First-principles data

(111) cleavage through a layer of substitutional Os on Cu sites in Cu [Fm3̄m] (4.52 Os per nm² or 1 per 4 primitive cells of the plane, neutral cell, cut between atomic planes 2.06 Å apart) was studied in PBEsol on rescaled r2SCAN geometries (remark: the same calculation in r2SCAN missed its lab check; may be of another magnetic state), where its relaxed ΔW_sep per Os atom (bulk-to-surface E_seg, negative if embrittling) equals 0.52 eV and its relaxed (W_sep − W_sep,pure)/W_sep,pure equals 11.4 %.